Calculations on an O atom (bonded to 3 Ga; 3.14 Å from the defect) at an O vacancy (charge +2; the missing O was bonded to 3 Ga and 1 Zn; nearest metals Ga at 2.1 Å, Zn at 2.3 Å, Ga at 2.4 Å, Ga at 2.4 Å and Ga at 3.1 Å) in reduced-density amorphous InGaZnO4 (ρ = 5.53 g cm⁻³) with LAK on r2SCAN geometries (remark: such values missed their lab check; a learned potential made the glass) yield a nuclear quadrupole coupling constant C_Q of ¹⁷O of 5.22 MHz.